{"formula": "amorphous InGaZnO4 quenched at 3 K/ps", "case": "Zn atom (bonded to 4 O; 3.97 Å from the defect) at an O vacancy (charge 0; the missing O was bonded to 3 Ga; nearest metals Ga at 1.7 Å, Ga at 1.9 Å, Ga at 2.4 Å, Ga at 2.8 Å and Zn at 3.3 Å)", "xc": "HSE06 on r2SCAN geometries", "remark": "such values missed their lab check; a learned potential made the glass", "C_Q(⁶⁷Zn) [MHz]": 31.7}
{"formula": "Al3Ti", "sg": "I4/mmm", "case": "point defect Zn_Al, lowest-energy inequivalent site", "xc": "RPBE on r2SCAN geometries", "remark": "not checked against measurements", "solution energy of Zn relative to bulk Zn and bulk Al [eV]": 0.50}
{"formula": "free-standing monolayer 2H-MoTe2 with Mo replacing Te next to a vacancy of Te in the opposite Te plane", "xc": "r2SCAN+rVV10", "remark": "not checked against measurements", "formation energy when neutral (from bcc Mo and solid Te) [eV]": 5.97, "zero-charge formation energy in Mo-rich growth conditions [eV]": 5.31, "zero-charge formation energy in Te-rich growth conditions [eV]": 6.63}
{"formula": "hydroxylated (1-102) surface of α-Al2O3 with OH coverages of 4.1 nm⁻² (terminal) and 4.1 nm⁻² (bridging)", "case": "C atom (in C3H9Si; bonded to 3 H and Si; one of 3 alike) of the adsorbed product of the step O-H* + SiMe3(NMe2) → O-SiMe3* + HNMe2, adsorbate coverage of 0.82 per nm²", "xc": "r2SCAN on r2SCAN+rVV10 geometries", "remark": "the product may have lower forms", "ground-state QTAIM charge of C [e]": -0.76, "final-state Bader charge of C, including the core-hole charge [e]": -1.41, "increase in the adsorbate's Bader electron population with the core hole (an overestimate of the charge transfer)": 0.08}
{"formula": "the reaction CHNH2* → CHNH* + H* on Ru(10-15)", "xc": "rev-vdW-DF2", "N-H bond length in the transition state (breaking bond) [Å]": 1.38, "transition-state imaginary-mode wavenumber with immobile slab atoms, sign dropped [1/cm]": 1263, "net Bader charge of the adsorbate at the transition state [e]": -0.50, "ZPE correction to E_a,fwd [eV]": -0.20}
{"formula": "Si–H oxidation in Si(SiH3)3–H (Si model cluster) by HO2⁻(aq)", "case": "3 additional explicit water molecules, 1 M etchant, stepwise oxidation", "xc": "ωB97M-V/SMD//B3LYP-D4", "remark": "this method missed its lab check; probably too high, as this functional overestimates saddles with a long O-O bond", "relative Gibbs energy of TS2 at 25 °C (forming H-O, breaking Si-H and O-O, transferring H, separated reactants = 0) [kJ mol⁻¹]": 91.0}
{"formula": "TaSi2", "sg": "P6222", "case": "dissolved Mg, rich limits set by the pure elements or spontaneous vacancies, ignoring other compounds", "xc": "r²SCAN", "remark": "not checked against measurements", "equilibrium activation energy for diffusion by the interstitial mechanism, relative to its most stable site (Ta-rich limit) [eV]": 5.77, "equilibrium activation energy for diffusion by the interstitial mechanism, relative to its most stable site (Si-rich limit) [eV]": 5.08}
{"formula": "amorphous Si3N4 with 4.3 NH2 and 4.3 NH per nm²", "case": "tetrakis(dimethylamido)hafnium adsorbed on a full inhibitor layer of dichlorodimethylsilane (bound by SiMe2Cl2 + H* → SiC2H6Cl* + HCl; 2.6 per nm²), less one molecule per cell,, 1.16 nm² cell", "xc": "transition-state theory on rev-vdW-DF2//r2SCAN+rVV10", "remark": "not checked against measurements; one patch of a glass that a learned potential made; the slab has a lower form; with estimated vibrations", "Arrhenius parameter E_a of molecular desorption at 250 °C [eV]": 0.66, "log10 of the molecular desorption rate constant in s⁻¹ at 150 °C": 11.2, "log10 of the molecular desorption rate constant in s⁻¹ at 250 °C": 12.8}